| Compound | Symmetry | Case | Functional | Remark | Theoretical band gap [eV] |
|---|---|---|---|---|---|
| Mn6AlGaC2 | Fm-3m | - | DFT-LDA | - | 0.0 |
| trigonal Y2NAs | P3m1 | - | DFT (PBE) | - | 1.2 |
| AuAlSe2 | Pmn21 | -2.4% uniaxial strain along [100] | PBE0@PBE | doubtful: the step to a band edge, which was taken from another method's bands, may not hold here | 1.5 |
| HfNF | F-43m | -2.4% uniaxial strain along [111] | HSE06 hybrid DFT | - | 5.4 |
| tetragonal barium titanium hafnium oxide (BaTi2HfO6) | P4/mmm | - | revPBE | - | 0.0 |
| monoclinic MoW3Se4Te4 | Pm | -1.2% uniaxial strain along [100] | rev-vdW-DF2 | - | 0.9 |
| TaVO5 | P2/m | - | HSE06 hybrid DFT | - | 2.2 |
| tetragonal barium lead titanium oxide (BaPbTi2O6) | P4/mmm | - | GW (G₀W₀@PBE) | - | 3.1 |
| trigonal molybdenum ruthenium nickel silicide (Mo3RuNi2Si3) | P3m1 | +1% biaxial strain in the (0001) plane, other dimensions held | DFT (PBE) | - | 0.0 |
| trigonal SnHfSSe3 | P3m1 | at 3 GPa | PBE+D3(BJ) | doubtful: the gap is so narrow that the bands may be crossed or inverted | 0.0 |
| tetragonal TaRuCoPt intermetallic | P4mm | - | DFT-LDA | - | 0.0 |
| orthorhombic Ga2In6Te7S | Amm2 | - | r2SCAN meta-GGA | - | 0.2 |